Computed values

* reaction Cu(hfac)* → Cu* + hfac* on Al/Cu-terminated η2-CuAl(001) (axes b < c < a), hfac: hexafluoroacetylacetonate: harmonic transition-state theory on r2SCAN+rVV10//rev-vdW-DF2 (remark: the same calculation in rev-vdW-DF2 missed its lab check on barriers) log10 of the forward rate constant in s⁻¹ (200 °C) 0.6, log10 of the forward rate constant in s⁻¹ (300 °C) 2.8, log10 of the forward rate constant in s⁻¹ (400 °C) 4.3, log10 of the backward rate constant in s⁻¹ (300 °C, per site at unit coverages) 6.4
* elementary step SiH$_{2}$Cl$_{2}$* → SiH$_{2}$Cl* + Cl* on CoSi$_{2}$(111) (Si termination) with 1,4-diisopropyl-1,4-diazabutadiene pre-adsorbed at 0.7 per nm², 1.49 nm² cell, iPr-dad: 1,4-diisopropyl-1,4-diazabutadiene: harmonic transition-state theory on rev-vdW-DF2 (remark: this method missed its lab check on clean surfaces' barriers) log10 of the forward rate constant in s⁻¹ (200 °C) 6.0, log10 of the forward rate constant in s⁻¹ (300 °C) 7.0, log10 of the forward rate constant in s⁻¹ (400 °C) 7.7, log10 of the backward rate constant in s⁻¹ (300 °C, per site at unit coverages) -0.4, log10 of the reaction probability per collision from the gas (300 °C, if the layer doesn't block it) -5.1
* the reaction RhCl(CO)* → RhCl* + CO* on Al/Rh-terminated RhAl(110) precovered with 4.0 Cl per nm², 1.01 nm² cell: harmonic transition-state theory on rev-vdW-DF2 (remark: this method missed its lab check on clean surfaces' barriers; the layer rearranges into a higher form than its reference, and a lower one may exist; the barrier may be too high, as the path starts above the reactants' lowest state) log10 of the forward rate constant in s⁻¹ (200 °C) 1.9, log10 of the forward rate constant in s⁻¹ (300 °C) 3.8, log10 of the forward rate constant in s⁻¹ (400 °C) 5.1
* the reaction Ni(iPr-amd)2* → Ni(iPr-amd)* + iPr-amd* on Ni/Si-terminated NiSi(111) precovered with 0.6 iPr-amd per nm², 1.54 nm² cell, iPr-amd: N,N'-diisopropylacetamidinate: harmonic transition-state theory on rev-vdW-DF2 (remark: this method missed its lab check on clean surfaces' barriers; the surface itself rearranges; the layer rearranges into a higher form than its reference, and a lower one may exist; DFT didn't follow the whole path; may be too fast, as any rise to the separated fragments isn't counted) log10 of the forward rate constant in s⁻¹ (200 °C) 0.6, log10 of the forward rate constant in s⁻¹ (300 °C) 2.8, log10 of the forward rate constant in s⁻¹ (400 °C) 4.4, log10 of the reaction probability per collision from the gas (300 °C, if the layer doesn't block it) -0.1
* the reaction cyclo[CH(SiH2)CHCHCHCH]* → cyclo[CH(SiH)CHCHCHCH]* + H* on Si-terminated Mo5Si3(110): harmonic transition-state theory on r2SCAN+rVV10//rev-vdW-DF2 (remark: the same calculation in rev-vdW-DF2 missed its lab check on barriers) log10 of the forward rate constant in s⁻¹ (200 °C) 7.1, log10 of the forward rate constant in s⁻¹ (300 °C) 8.1, log10 of the forward rate constant in s⁻¹ (400 °C) 8.8, log10 of the backward rate constant in s⁻¹ (300 °C, per site at unit coverages) 6.9
* reaction Ni(CH2CHCH2)(Cp)* → Ni(Cp)* + CH2CHCH2* on Al/Ni-terminated NiAl(110) precovered with 5.3 CH3 per nm², periodic surface cell of 0.94 square nanometres: harmonic transition-state theory on r2SCAN+rVV10//rev-vdW-DF2 (remark: the same calculation in rev-vdW-DF2 missed its lab check on clean surfaces' barriers; DFT didn't follow the whole path; may be too fast, as any rise to the separated fragments isn't counted) log10 of the forward rate constant in s⁻¹ (200 °C) 0.9, log10 of the forward rate constant in s⁻¹ (300 °C) 3.0, log10 of the forward rate constant in s⁻¹ (400 °C) 4.5, log10 of the reaction probability per collision from the gas (300 °C, if the layer doesn't block it) -8.1
* bond scission in Mo(NH)(PF$_{3}$)$_{4}$* to give Mo(NH)(PF$_{3}$)$_{3}$* and PF$_{3}$* on a β-Mo$_{2}$N(001) slab terminated by Mo and N atoms: harmonic transition-state theory on RPBE//rev-vdW-DF2 (remark: a bond is so stretched that an adsorbate may be little more than its pieces; further bonds break past the saddle) log10 of the forward rate constant in s⁻¹ (200 °C) 10.8, log10 of the forward rate constant in s⁻¹ (300 °C) 11.1, log10 of the forward rate constant in s⁻¹ (400 °C) 11.4
* the reaction SiH3CH3* → CH3* + SiH3* on Si-terminated tetragonal WSi2(112) precovered with 16.9 F per nm², 1.24 nm² cell: harmonic transition-state theory on RPBE//rev-vdW-DF2 (remark: the surface itself rearranges; the layer rearranges into a lower form than its reference; the layer has a lower arrangement that the search missed; the barrier may be too high, as the path starts above the reactants' lowest state; counts from the reactant's rearranged layer; the top may be too high, as its layer is in a higher form than the reactant's; may include a further rebuilding of the surface; only an estimate, as no saddle converged; the reactant is unbound in this method, so this means little) log10 of the forward rate constant in s⁻¹ (200 °C) -61.5, log10 of the forward rate constant in s⁻¹ (300 °C) -48.9, log10 of the forward rate constant in s⁻¹ (400 °C) -40.1
* the reaction Al(CH3CH(CH2)CH3)2(hfac)* → Al(CH3CH(CH2)CH3)2* + hfac* on Al/Cu-terminated θ-CuAl2(101), hfac: hexafluoroacetylacetonate: harmonic transition-state theory on optB88-vdW//rev-vdW-DF2 (remark: the same calculation in rev-vdW-DF2 missed its lab check on barriers; the surface itself rearranges; DFT didn't follow the whole path) log10 of the forward rate constant in s⁻¹ (200 °C) 3.2, log10 of the forward rate constant in s⁻¹ (300 °C) 5.2, log10 of the forward rate constant in s⁻¹ (400 °C) 6.6, log10 of the backward rate constant in s⁻¹ (300 °C, per site at unit coverages) 7.9, log10 of the reaction probability per collision from the gas (300 °C) 0.0
* reaction Rh(C2H4)2(acac)* → Rh(C2H4)(acac)* + C2H4* on Rh(211) precovered with 11.2 H per nm², 1.78 nm² cell, acac: acetylacetonate: harmonic transition-state theory on RPBE//rev-vdW-DF2 (remark: DFT didn't follow the whole path; may be too fast, as any rise to the separated fragments isn't counted; the reactant is unbound in this method, so this means little) log10 of the forward rate constant in s⁻¹ (200 °C) 10.6, log10 of the forward rate constant in s⁻¹ (300 °C) 11.0, log10 of the forward rate constant in s⁻¹ (400 °C) 11.3
* ligand dissociation step (cyclo[C(CHCH$_{3}$)CHCHCHCH])Ir(CHD)(ad) → cyclo[C(CHCH$_{3}$)CHCHCHCH](ad) + Ir(CHD)(ad) on the (111) facet of Ir, chd: 1,3-cyclohexadiene: harmonic transition-state theory on rev-vdW-DF2 (remark: this method missed its lab check on barriers; an adsorbate's ring lies on the surface, and has nearly left its metal) log10 of the forward rate constant in s⁻¹ (200 °C) 8.4, log10 of the forward rate constant in s⁻¹ (300 °C) 9.5, log10 of the forward rate constant in s⁻¹ (400 °C) 10.2
* HCOOH* → HCOO* + H* step on an Ru(10-15) slab with 2.4 Me-amd per nm² already adsorbed, 1.69 nm² cell, Me-amd: N,N'-dimethylacetamidinate: harmonic transition-state theory on optB88-vdW//rev-vdW-DF2 (remark: the same calculation in rev-vdW-DF2 missed its lab check on clean surfaces' barriers) log10 of the forward rate constant in s⁻¹ (200 °C) 11.8, log10 of the forward rate constant in s⁻¹ (300 °C) 12.1, log10 of the forward rate constant in s⁻¹ (400 °C) 12.3, log10 of the backward rate constant in s⁻¹ (300 °C, per site at unit coverages) 1.4